First-principles data

PBEsol predicts that ScNi2TaO6 in R3 has a shear modulus (Hill average) of 71.60 GPa, a Young's modulus (Hill average) of 191.0 GPa, an elastic constant C11 of 280.4 GPa, an elastic constant C12 of 142.4 GPa and an elastic constant C13 of 150.0 GPa.
PBEsol gives Ga3Al3As2Sb4 in P3m1 a shear modulus (Hill average) of 29.89 GPa, a Young's modulus (Hill average) of 76.12 GPa, an elastic constant C11 of 97.38 GPa, an elastic constant C12 of 38.63 GPa, an elastic constant C13 of 27.42 GPa and an elastic constant C33 of 122.5 GPa.
PET-OMat-S (machine-learned potential) predicts that Ca3MgZn2N2As2 in Pm has a shear modulus (Hill average) of 28.62 GPa, a Young's modulus (Hill average) of 73.12 GPa, a Poisson's ratio (Hill average) of 0.278, a longitudinal speed of sound in a polycrystal of 4.824 km/s, a transverse speed of sound in a polycrystal of 2.676 km/s and an elastic Debye temperature of 333.6 K.
PET-OMat-S (machine-learned potential) gives RhCo6Pt in P-6m2 a shear modulus (Hill average) of 85.40 GPa, a Young's modulus (Hill average) of 204.9 GPa, an elastic constant C11 of 223.4 GPa, an elastic constant C12 of 65.69 GPa, an elastic constant C13 of 42.71 GPa and an elastic constant C33 of 276.9 GPa.
PET-MAD-S 1.6 (machine-learned potential) predicts that NaAg3HfTe4 in P-43m has a shear modulus (Hill average) of 7.72 GPa, a Young's modulus (Hill average) of 21.29 GPa, an elastic constant C11 of 41.10 GPa, an elastic constant C12 of 23.61 GPa, an elastic constant C44 of 7.10 GPa and a Poisson's ratio (Hill average) of 0.380.
PET-MAD-S 1.6 (machine-learned potential) gives Ti6RuCu in I4/mmm a shear modulus (Hill average) of 51.61 GPa, a Young's modulus (Hill average) of 134.6 GPa, an elastic constant C11 of 169.3 GPa, an elastic constant C12 of 88.80 GPa, an elastic constant C13 of 95.34 GPa and an elastic constant C33 of 134.8 GPa.
SevenNet-0 (machine-learned potential) gives CeLaCd3Pb3 in P-4m2 a shear modulus (Hill average) of 16.45 GPa, a Young's modulus (Hill average) of 44.68 GPa, an elastic constant C11 of 65.74 GPa, an elastic constant C12 of 45.01 GPa, an elastic constant C13 of 45.39 GPa and an elastic constant C33 of 68.37 GPa.
PET-OMat-S (machine-learned potential) predicts that RuRhCo in P3m1 has a shear modulus (Hill average) of 124.0 GPa, a Young's modulus (Hill average) of 309.6 GPa, an elastic constant C11 of 394.2 GPa, an elastic constant C12 of 118.3 GPa, an elastic constant C13 of 106.1 GPa and an elastic constant C33 of 392.7 GPa.
Experiment gives SiO2 (amorphous, vitreous silica) a Young's modulus of 72 GPa. Experiment gives SiO2 (amorphous, vitreous) a shear modulus of 31 GPa (298 K). LDA predicts that β-cristobalite SiO2 in I-42d has a shear modulus (Hill average) of 26.98 GPa, a Young's modulus (Hill average) of 61.33 GPa, an elastic constant C11 of 73.66 GPa, an elastic constant C12 of -25.09 GPa and an elastic constant C13 of 25.81 GPa.
PET-MAD-S 1.6 (machine-learned potential) gives Ruddlesden–Popper K3Cd2F7 a shear modulus (Hill average) of 21.38 GPa, a Young's modulus (Hill average) of 56.43 GPa, an elastic constant C11 of 109.1 GPa, an elastic constant C12 of 23.14 GPa, an elastic constant C13 of 27.37 GPa and an elastic constant C33 of 96.13 GPa.
HSE06 gives CaB2O3F2 in P31m (remark: doubtful: two programs disagree under PBEsol) a shear modulus (Hill average) of 28.25 GPa, a Young's modulus (Hill average) of 75.48 GPa and a Poisson's ratio (Hill average) of 0.336.
PBEsol gives MgAs2O6 in P-31m a shear modulus (Hill average) of 82.96 GPa, a Young's modulus (Hill average) of 208.7 GPa, an elastic constant C11 of 354.7 GPa, an elastic constant C12 of 137.5 GPa and an elastic constant C13 of 56.14 GPa.